First-principles data

r2SCAN on HSE06 geometries predicts that the Sn$_{\mathrm{In}}$–N$_{\mathrm{O}}$ pair in bixbyite diindium trioxide (charge +1, spin 1/2, on the In site with 6 O at a mean 2.18 Å, about C1 symmetry, nucleus: In with 5 O at 2.09 to 2.24 Å and 1 N at 2.51 Å, 2.51 Å from the atom with the most spin) (remark: the isotropic part lacks core polarization) has an isotropic part of the ¹¹⁵In hyperfine interaction of -242 MHz and a ¹¹⁵In dipolar hyperfine coupling T (A∥ = A$_{iso}$ + 2T) of 11.1 MHz.